{"compound": "gas-phase reaction Pd(C5Me5)2 → Pd(C5Me5) + C5Me5", "method": "a collision-limit estimate on PBE0-D3(BJ)", "remark": "not checked against measurements; a ground state's spin is unsure", "maximum possible log10 k∞ at 200 °C, k∞ in s⁻¹": -6.5, "maximum possible log10 k∞ at 300 °C, k∞ in s⁻¹": -1.7, "maximum possible log10 k∞ at 400 °C, k∞ in s⁻¹": 1.7}
{"compound": "gas-phase reaction Rh(C5Me5)(chd) → Rh(chd) + C5Me5", "system": "chd: 1,3-cyclohexadiene", "method": "a collision-limit estimate on ωB97M(2)//PBE0-D3(BJ)", "remark": "not checked against measurements; far from the other functionals; a structure keeps a stray imaginary mode", "maximum possible log10 k∞ at 200 °C, k∞ in s⁻¹": -32.7, "maximum possible log10 k∞ at 300 °C, k∞ in s⁻¹": -23.4, "maximum possible log10 k∞ at 400 °C, k∞ in s⁻¹": -16.8}
{"compound": "gas-phase reaction Mo(CO)5(PH3) → Mo(CO)4(PH3) + CO", "method": "a collision-limit estimate on ωB97M-V//PBE0-D3(BJ)", "remark": "not checked against measurements", "maximum possible log10 k∞ at 200 °C, k∞ in s⁻¹": 0.9, "maximum possible log10 k∞ at 300 °C, k∞ in s⁻¹": 3.9, "maximum possible log10 k∞ at 400 °C, k∞ in s⁻¹": 6.0}
{"compound": "gas-phase reaction HfI(OMe)3 → Hf(OMe)3 + I", "method": "a collision-limit estimate on ωB97M(2)//PBE0-D3(BJ)", "remark": "not checked against measurements", "maximum possible log10 k∞ at 200 °C, k∞ in s⁻¹": -24.0, "maximum possible log10 k∞ at 300 °C, k∞ in s⁻¹": -16.7, "maximum possible log10 k∞ at 400 °C, k∞ in s⁻¹": -11.6}
{"compound": "gas-phase reaction Hf(NH2)(OMe)3 → Hf(OMe)3 + NH2", "method": "a collision-limit estimate on ωB97M(2)//PBE0-D3(BJ)", "remark": "not checked against measurements", "maximum possible log10 k∞ at 200 °C, k∞ in s⁻¹": -28.9, "maximum possible log10 k∞ at 300 °C, k∞ in s⁻¹": -20.7, "maximum possible log10 k∞ at 400 °C, k∞ in s⁻¹": -14.9}